crystal & space group & case & method & remark & result \\
\hline
HfZr2Se6 & P-31m & - & DFT-r2SCAN & doubtful: it includes the strain energy of another functional's geometry & ΔEf -1.57 eV atom⁻¹ \\
ScGaN2 & P2/m & -2.4% biaxial strain in the (100) plane & DFT-r2SCAN & - & atomic volume 10.1 Å^3/atom \\
Ag3Au2Zn & P4/mmm & on the lattice of Mg3Au2Zn & DFT-PBEsol & - & density of states N(E) averaged over approximately EF ± 0.2 eV 0.268 states/eV per atom; directionally averaged bare plasma frequency 7.854 eV; unscreened plasma energy in the basal plane 7.919 eV; free-carrier plasma energy in the c direction 7.722 eV; ρ × λ (directional average) 9.663 10⁻¹⁶ Ω m²; basal-plane ρλ 9.433 10⁻¹⁶ Ω m² \\
HgP2 & I4122 & - & PET-MAD-S 1.6 (machine-learned potential) & without LO-TO splitting & top zone-centre optical mode 439 1/cm \\
Mg3PbSe4 & Pmmm, #47 & - & DFT-PBEsol & - & compression modulus 61 GPa \\
NiAu4Cu & P4/mmm, #123 & - & SevenNet-l3i5 (machine-learned potential) & - & frequency of the lowest Γ-point optical mode (negative values denote imaginary frequencies) 28.12 1/cm \\
Ga3AlSbP3 & Pm & - & PET-OMAD-S (machine-learned potential) & - & ΔEf -0.33 eV atom⁻¹ \\
TaPd & P4/mmm, #123 & - & rMS-RPBEl & - & atomic volume 15.9 Å^3/atom \\